formula & symmetry & expt. & functional & remark & compression modulus [GPa] \\
\hline
ScIn2AlN4 & Pm & - & PBEsol & - & 151 \\
Hf$_2$MgO$_5$ & Cmcm, no. 63 & - & SevenNet-0 (machine-learned potential) & - & 141 \\
NiCo$_3$Ti$_2$Ge$_4$ & C222, no. 21 & - & PET-OMat-S (machine-learned potential) & - & 148 \\
Sn$_2$Au$_5$Sb$_2$ & C2/m, no. 12 & - & PBEsol & - & 82 \\
PtCo$_4$Fe$_4$ & Imm2, no. 44 & - & EAM (force field) & - & 160 \\
W$_8$Nb & I4/mmm, no. 139 & - & PBEsol & - & 306 \\
Fe4NiPt5Cu2 & I4/mmm & - & SevenNet-0 (machine-learned potential) & - & 188 \\
SrPdTe & I41md & - & PBEsol & - & 63 \\
Mn$_5$Nb$_4$Ta & P4/mmm, no. 123 & - & PBEsol & - & 243 \\
V2Pd3 & Cmcm & - & MEAM (force field) & - & 215 \\
Ga$_4$IrFeY$_2$ & Amm2, no. 38 & - & PET-OMat-S (machine-learned potential) & not the ground state & 92 \\
AlSiS$_3$ & P$\bar{3}$1m, no. 162 & - & r²SCAN+D3(BJ) & - & 42 \\
Sn$_6$Cu$_5$Co & R$\bar{3}$, no. 148 & - & PET-OMat-S (machine-learned potential) & - & 82 \\
Ge$_5$S$_6$ & C2/m, no. 12 & - & PET-OMat-S (machine-learned potential) & - & 36 \\
LaLu$_3$O$_4$Bi$_4$S$_8$ & I4mm, no. 107 & - & SevenNet-0+D3(BJ) (machine-learned potential) & - & 79 \\
BiKSe$_2$ & R3m, no. 160 & - & MACE-MPA-0 (machine-learned potential) & - & 31 \\
PbSn3Te2Se2 & Cmmm & - & r2SCAN & - & 47 \\
AlCu$_2$Eu & C2/m, no. 12 & - & r2SCAN & - & 61 \\
AlInLa & Pnma, no. 62 & - & PBEsol & - & 64 \\
InAlCdO$_4$ & Imma, no. 74 & - & PBEsol & - & 156 \\
cubic BaF$_2$ & - & bulk modulus = 58.12 GPa (fluorite, 298 K, adiabatic, pulse superposition) & PET-MAD-S 1.6 (machine-learned potential) & - & 61 \\
FeGe$_2$ & P4$_2$/mnm, no. 136 & - & r2SCAN & - & 128 \\
HgMg$_2$Te$_3$ & Cc, no. 9 & - & MACE-MPA-0 (machine-learned potential) & - & 34 \\
Mo$_{10}$WTi$_3$Ta$_2$ & Pmmm, no. 47 & - & MACE-MPA-0 (machine-learned potential) & - & 246 \\